Calculated properties

r²SCAN run on amorphous Ga-Zn-O with Ga:Zn = 1:1, O atom (bonded to 2 Ga and 1 Zn at 1.83 to 1.99 Å), defect-free, quenched sample 4 (remark: such values missed their lab check; a learned potential made the glass; the sign means little, as η is near 1) finished: C_Q(¹⁷O) = -4.78 MHz, asymmetry η_Q of the quadrupole coupling tensor = 0.98
HSE06 on r²SCAN geometries run on amorphous In-Zn-O with In:Zn = 1:1, O atom (bonded to 2 In and 1 Zn at 1.99 to 2.14 Å), defect-free, quenched sample 5 (remark: such values missed their lab check; a learned potential made the glass) finished: C_Q(¹⁷O) = 5.33 MHz
HSE06 on r²SCAN geometries run on amorphous multicomponent oxide with In, Ga and Zn cations in a mole ratio of 1:1:2, O atom (bonded to 1 In, 1 Ga and 2 Zn at 1.86 to 2.43 Å), defect-free, quenched sample 8 (remark: such values missed their lab check; a learned potential made the glass) finished: C_Q(¹⁷O) = 3.10 MHz
r²SCAN run on amorphous form of In2O3, O atom (bonded to 4 In at 2.16 to 2.26 Å), defect-free, quenched sample 6 (remark: such values missed their lab check; a learned potential made the glass) finished: C_Q(¹⁷O) = 0.92 MHz, asymmetry η_Q of the quadrupole coupling tensor = 0.89
HSE06 on r²SCAN geometries run on amorphous Ga-Zn oxide (Ga:Zn = 1:2), O atom (bonded to 1 Ga and 3 Zn; 3.60 Å from the defect) at an O vacancy (charge 0; the missing O was bonded to 2 Ga and 1 Zn; nearest metals Zn at 1.5 Å, Ga at 1.9 Å, Ga at 2.4 Å, Zn at 3.2 Å and Zn at 3.4 Å) (remark: such values missed their lab check; a learned potential made the glass) finished: C_Q(¹⁷O) = 3.53 MHz
LAK on r²SCAN geometries run on amorphous Ga-Zn oxide (Ga:Zn = 5:1), O atom (bonded to 2 Ga and 1 Zn; 3.91 Å from the defect) at an O vacancy holding two H (charge 0; as two H on metals; the missing O was bonded to 3 Ga; nearest metals Ga at 1.7 Å, Ga at 1.9 Å, Ga at 2.3 Å, Ga at 3.3 Å and Ga at 3.4 Å) (remark: such values missed their lab check; a learned potential made the glass) finished: C_Q(¹⁷O) = 5.86 MHz
r²SCAN run on amorphous form of Ga2O3, O atom (bonded to 3 Ga; 2.36 Å from the defect) at an O vacancy with one H 2.6 Å away (charge -1; as H on metal; the missing O was bonded to 4 Ga; the metals nearest to the vacant site are Ga at 1.5 Å, Ga at 1.8 Å, Ga at 2.3 Å, Ga at 2.3 Å and Ga at 3.3 Å) (remark: such values missed their lab check; a learned potential made the glass; metals trap two of the electrons) finished: C_Q(¹⁷O) = 4.34 MHz, asymmetry η_Q of the quadrupole coupling tensor = 0.43
HSE06 on r²SCAN geometries run on amorphous In-Ga-Zn oxide (In:Ga:Zn = 1:3:6), O atom (bonded to 1 In and 3 Zn at 1.92 to 2.10 Å), defect-free, quenched sample 6 (remark: such values missed their lab check; a learned potential made the glass) finished: C_Q(¹⁷O) = 2.91 MHz